{"compound": "CF2 adsorption complex on clean Ir(111)", "system": "intact molecule, surface coverage 0.98 nm^-2", "method": "r2SCAN+rVV10", "shortest C(adsorbate)-Ir(surface) bond length [angstrom]": 2.06, "maximum adsorption-induced C–F bond length change [angstrom]": 0.053}